{"formula": "near-interface Zn_Si in an a-SiO2/a-InGaZnO4 stack", "case": "5.3 Å deep in the a-SiO2 layer measured from interface 1, bonded to 4 O", "xc": "HSE06 hybrid DFT", "remark": "one site in one model", "net spin moment, q = 0 [μB]": 0.00, "length of the shortest bond formed by the Zn atom, with O, charge state 0 [Å]": 1.743, "net atomic charge on the Zn atom from IAO population analysis, charge state 0 [e]": 1.48}
{"formula": "cubic gallium monoarsenide", "case": "Ga antisite on the As site next to an As monovacancy, charge 0, spin 1/2, about C1 symmetry, nucleus: Ga with 3 As at 2.43 to 2.51 Å and 1 Ga at 2.48 Å, 2.48 Å from the atom with the most spin", "xc": "PBEsol on HSE06 geometries", "remark": "the isotropic part lacks core polarization", "isotropic hyperfine parameter a(⁶⁹Ga) [MHz]": 404, "dipolar hyperfine coupling T(⁶⁹Ga) (A∥ = A_iso + 2T) [MHz]": 30.8}
{"formula": "tetragonal (P42/nmc) HfO2 with Ba on 6.25% of the cation sites and Ta on 12.5% of the cation sites", "case": "stress-free, one quasi-random Hf26Ta4Ba2O64 cell", "xc": "HSE06 hybrid DFT", "remark": "not checked against measurements; the tetragonal cell is distorted, and is tetragonal only on average", "mean high-frequency relative permittivity": 4.47}
{"formula": "second intermediate in the aqueous cleavage of the Mo-O bond of MoO2(OH)-OMoO2OH (a cluster model of MoO3) by oxalic acid", "case": "3 further explicit waters, etchant at 1 mol/L, a path on which the metal first binds the new group; at this point: with the bond whole and a new group other than water on the metal", "xc": "B3LYP-D4/C-PCM", "internuclear distance of the scissile Mo–O bond to the leaving group [Å]": 1.911}
{"formula": "alpha-quartz SiO2", "sg": "P3221", "case": "Al on Si's site next to Sn on Si's site, charge +1, spin 1, about C1 symmetry, nucleus: O with 1 Al at 1.81 Å and 1 Sn at 2.05 Å, with the most spin", "xc": "HSE06 hybrid DFT", "remark": "HSE06, which gave the structure, may spread the hole too far", "isotropic hyperfine interaction with the oxygen-17 nucleus [MHz]": -23.3, "electron–nuclear dipolar coupling constant T for ¹⁷O (A∥ = A_iso + 2T) [MHz]": -64.9, "quadrupolar coupling constant χ of oxygen-17 [MHz]": -14.1, "nuclear quadrupole coupling asymmetry η": 0.48, "atomic spin population (Voronoi partitioning) [electrons]": 0.889, "net s-electron spin within the atom's projector augmented-wave sphere [electrons]": 0.012}
{"formula": "tetragonal rutile tin(IV) oxide", "case": "In-on-Sn substitution, charge +1, spin 1, about C2v symmetry, nucleus: In with 6 O at 2.06 to 2.31 Å, part of the defect, 2.3 Å from the atom with the most spin", "xc": "r²SCAN on HSE06 geometries", "remark": "the isotropic part lacks core polarization", "isotropic part of the ¹¹⁵In hyperfine interaction [MHz]": -46.6, "¹¹⁵In anisotropic HF coupling A_aniso (A∥ = A_iso + 2A_aniso) [MHz]": -1.01}
{"formula": "amorphous gallium zinc oxide with an atomic Ga:Zn ratio of 1:1", "case": "Ga atom (neighbours O at 1.95, 1.96, 1.98 and 2.12 Å; H at 1.55 Å; nearest metal Ga at 2.82 Å; 1.55 Å from the defect) at interstitial H (charge -1; as H on metal; nearest metals Ga at 1.5 Å, Zn at 2.1 Å, Ga at 2.7 Å, Zn at 2.9 Å and Ga at 3.1 Å)", "xc": "HSE06 on r²SCAN geometries", "remark": "such values missed their lab check; a learned potential made the glass; usually not the lowest form at this charge; includes a lasting rearrangement of the glass", "⁷¹Ga QCC (C_Q) [MHz]": -37.0, "asymmetry parameter of the nuclear quadrupole interaction": 0.18}
{"formula": "metallic silver", "sg": "Fm-3m", "case": "interstitial He at the 1/2⟨110⟩ edge dislocation, dislocation with b = 1/2⟨110⟩ lying along ⟨112⟩ in the (111) slip plane, defect–image distance 9.9 Å along the line", "xc": "DFT (PBEsol)", "remark": "the same calculation in r2SCAN missed its lab check", "dislocation binding energy Eb (Eb > 0 means attraction) [eV]": 0.77}
{"formula": "ZnInGaO4", "sg": "R3m", "case": "Mn on Zn's site, ordered model, charge +1, 4 unpaired electrons, no free-carrier scattering, 1e20 defects/cm³", "xc": "PBEsol (partly with r²SCAN force constants) + T-matrix and Boltzmann transport", "remark": "the same calculation in r2SCAN missed its lab check on dopants that give free carriers; leaves out scattering by the defect's spin or reorientation; the real, disordered material conducts heat much less well", "mean phonon-defect scattering rate at 0.5 THz (mass perturbation only) [ns⁻¹]": 0.00015, "mean phonon-defect scattering rate at 1 THz (mass perturbation only) [ns⁻¹]": 0.0026, "mean phonon-defect scattering rate at 1.5 THz (mass perturbation only) [ns⁻¹]": 0.016, "mean phonon-defect scattering rate at 2 THz (mass perturbation only) [ns⁻¹]": 0.066, "mean phonon-defect scattering rate at 3 THz (mass perturbation only) [ns⁻¹]": 0.96, "mean phonon-defect scattering rate at 4 THz (mass perturbation only) [ns⁻¹]": 3.5}
{"formula": "bare (110)-oriented RuAl surface", "case": "ordered monolayer of the carboxylic acid C19H38O2 (R-COOH → RCOO* + ½ H2, R = octadecyl), Γ = 3.99 molecules nm⁻², 1/cell", "xc": "rev-vdW-DF2", "remark": "r2SCAN+rVV10's magnetism here may be an artefact", "gauche defect count of the molecular tails [per cell]": 0, "average number of bonds to the surface [per molecule]": 2, "O–Al adsorption bond length (O of the molecule, Al of the surface) [Å]": 1.92, "O–Ru adsorption bond length (O of the molecule, Ru of the surface) [Å]": 2.13}
{"formula": "MnCl2(10-14) slab", "case": "reaction Mn(OCH3)* + Cl* + CH3OH(g) → Mn(OCH3)2* + HCl(g) at a top Mn atom (originally bonded to 5 Cl), surface area of 1.58 nm² per cell", "xc": "RPBE//r²SCAN+rVV10", "remark": "not checked against measurements", "reaction energy of the ligand's uptake [eV]": 0.62}
{"formula": "near-interfacial H_i defect in an a-La2O3/a-HfO2 stack", "case": "amorphous La2O3 layer, 6.3 Å away from interface 2, bonded to 1 oxygen when the charge is +1 and to 4 lanthanum when it is -1", "xc": "HSE06 hybrid DFT", "remark": "one site in one model", "net spin moment, q = +1 [μB]": 0.00, "length of the shortest bond formed by the H atom, with O, charge state +1 [Å]": 0.967, "net atomic charge on the H atom from IAO population analysis, charge state +1 [e]": 0.35}